DFT results

Q: What does r2SCAN+rVV10 give for KErTe4 [P4/nbm]?
A: The hole mass (in the ab plane) is 0.25 m_e and the hole mass (along c) is 21 m_e.